Simulation summary

## the reaction H2O* + Cl* → HCl* + OH* on Rh(111) precovered with 6.0 Cl per nm², 1.01 nm² cell
harmonic transition-state theory on r2SCAN+rVV10//rev-vdW-DF2 results
remark: the same calculation in rev-vdW-DF2 missed its lab check on clean surfaces' barriers; the barrier may be too high, as the path starts above the reactants' lowest state; the slab's lower magnetic state isn't used
base-10 logarithm of the per-site forward rate constant in s⁻¹ at 200 °C and unit coverages: -3.1
base-10 logarithm of the per-site forward rate constant in s⁻¹ at 300 °C and unit coverages: -0.2
base-10 logarithm of the per-site forward rate constant in s⁻¹ at 400 °C and unit coverages: 1.8
log10 of the site-normalized backward rate constant in s⁻¹ at unit coverages, 300 °C: 11.0

## reaction Ni(CH2CHCH2)(Cp)* → Ni(cyclo[CCHCHCHCH])(CH2CHCH2)* + H* on Al/Ni-terminated NiAl(110)
harmonic transition-state theory on RPBE//rev-vdW-DF2 results
remark: the reactant is unbound in this method, so this means little
log10 of the forward rate coefficient in s⁻¹ at 200 °C: -0.6
log10 of the forward rate coefficient in s⁻¹ at 300 °C: 1.6
log10 of the forward rate coefficient in s⁻¹ at 400 °C: 3.1

## SiF2N(CH3)2(a) → N(CH3)2(a) + SiF2(a) at the Si-terminated CoSi2(111) surface
harmonic transition-state theory on RPBE//rev-vdW-DF2 results
log10 of the forward rate coefficient in s⁻¹ at 200 °C: 3.9
log10 of the forward rate coefficient in s⁻¹ at 300 °C: 5.6
log10 of the forward rate coefficient in s⁻¹ at 400 °C: 6.8
log10 of the site-normalized backward rate constant in s⁻¹ at unit coverages, 300 °C: 10.1

## the reaction AlH3Cl* + WO2Cl* → WHO2Cl* + AlH2Cl* on W(110)
harmonic transition-state theory on rev-vdW-DF2 results
remark: this method missed its lab check on barriers
base-10 logarithm of the per-site forward rate constant in s⁻¹ at 200 °C and unit coverages: 7.0
base-10 logarithm of the per-site forward rate constant in s⁻¹ at 300 °C and unit coverages: 7.9
base-10 logarithm of the per-site forward rate constant in s⁻¹ at 400 °C and unit coverages: 8.5
log10 of the site-normalized backward rate constant in s⁻¹ at unit coverages, 300 °C: 10.2

## elementary step *Al(N(CH3)2)2F → *Al(N(CH3)2)F + *N(CH3)2 over the Al-terminated RuAl (100) facet
harmonic transition-state theory on RPBE//rev-vdW-DF2 results
log10 of the forward rate coefficient in s⁻¹ at 200 °C: 1.6
log10 of the forward rate coefficient in s⁻¹ at 300 °C: 3.7
log10 of the forward rate coefficient in s⁻¹ at 400 °C: 5.2
log10 of the site-normalized backward rate constant in s⁻¹ at unit coverages, 300 °C: 11.1
log10 of the reaction probability per incident gas molecule at 300 °C: -0.4

## PH3(ads) → PH2(ads) + H(ads) on Si-terminated Mo3Si(110)
harmonic transition-state theory on RPBE//rev-vdW-DF2 results
log10 of the forward rate coefficient in s⁻¹ at 200 °C: 7.9
log10 of the forward rate coefficient in s⁻¹ at 300 °C: 8.7
log10 of the forward rate coefficient in s⁻¹ at 400 °C: 9.3
log10 of the site-normalized backward rate constant in s⁻¹ at unit coverages, 300 °C: 11.3
log10 of the reaction probability per incident gas molecule at 300 °C: -1.1

## reaction Me-amd* + O* → CH3NC(CH3)NCH2* + OH* on Ru(10-11), Me-amd: N,N'-dimethylacetamidinate
harmonic transition-state theory on RPBE//rev-vdW-DF2 results
base-10 logarithm of the per-site forward rate constant in s⁻¹ at 200 °C and unit coverages: -2.8
base-10 logarithm of the per-site forward rate constant in s⁻¹ at 300 °C and unit coverages: -0.1
base-10 logarithm of the per-site forward rate constant in s⁻¹ at 400 °C and unit coverages: 1.9
log10 of the site-normalized backward rate constant in s⁻¹ at unit coverages, 300 °C: 0.1

## the reaction AlCl3* → AlCl2* + Cl* on Mo(111)
harmonic transition-state theory on RPBE//rev-vdW-DF2 results
remark: it probably has a faster way to split
log10 of the forward rate coefficient in s⁻¹ at 200 °C: 8.5
log10 of the forward rate coefficient in s⁻¹ at 300 °C: 9.2
log10 of the forward rate coefficient in s⁻¹ at 400 °C: 9.7
log10 of the site-normalized backward rate constant in s⁻¹ at unit coverages, 300 °C: 7.2
log10 of the reaction probability per incident gas molecule at 300 °C: 0.0